Computed values

Formula, Space group, Case, Theory, Result
monoclinic TiPt2Zn2, "C2/m, No. 12", "(110) surface plane, t_film = 9.8 Å", vdW-DF-C09, computed band gap 0.00 eV
triclinic Pt2Au2Cu3, "P-1, No. 2", "(100) surface plane, t_film = 8.1 Å", r²SCAN, surface energy σ 1.59 J/m2
BaNi2SnSb, P4/nmm, -, GGA-PBEsol, DOS near EF (about ±0.4 eV) 0.692 states/eV per atom
D0c Pt3Al, -, "Mg substitutional on Al, 25% Mg-doped", r²SCAN, DOS near EF (about ±0.4 eV) 0.612 states/eV per atom
FeCoAl2, Fm-3m, -, SevenNet-0 (machine-learned potential), cell volume per atom 11.7 A^3/atom
Mo3S5Te, Cm, -, HSE06+D3, a 13.09 Å; lattice parameter b 3.195 Å; lattice constant c 9.862 Å; crystallographic density Dx 5.581 g/cc; avg. NN distance rNN 2.412 Å; interaxial angle β in the conventional cell 123.8 deg
tetragonal TaIr8, "I4/mmm, No. 139", "(100) surface plane, t_film = 8.2 Å", MS-PBEl, DOS near EF (about ±0.2 eV) 1.185 states/eV per atom
monoclinic Ge3SiC, "C2/m, No. 12", "P substitutional on C, substituted fraction x = 1/6", HSE06, DOS near EF (about ±0.4 eV) 0.067 states/eV per atom
monoclinic MnNi4Ge, "C2/m, No. 12", "(100) surface plane, t_film = 3.7 Å", GGA-PBEsol, spin polarisation of the electronic states near the Fermi level -40.28 %; maximum site-projected spin moment 3.160 μ_B
tetragonal Zr2WGe2, "P4/mbm, No. 127", -, GGA-PBEsol, DOS near EF (about ±0.4 eV) 0.356 states/eV per atom
hexagonal Ti4ZnGeC2, "P-6m2, No. 187", "(11-20) surface plane, t_film = 4.6 Å", HSE06, work function Φ 3.42 eV
rhombohedral Ca2MnI6, "R-3, No. 148", "freestanding sheet, 2-layer-thick film", BEEF-vdW, electron affinity χ 4.25 eV